compound & symmetry & system & theory & remark & DOS within ~0.2 eV of E_F [states/eV per atom] \\
\hline
hcp Mg & P63/mmc & (0001) surface, 5.2 Å film & PBE & doubtful & 0.576 \\
Pt2SrBaSb6 & Amm2, #38 & - & PBE & doubtful & 0.546 \\
Al6TaTi & C2/m, #12 & (010) surface plane, 3.8 Å thick film & PBE & - & 0.927 \\
rock-salt HfN & Fm-3m & (001) surface, 6.7 Å film & WC & - & 0.313 \\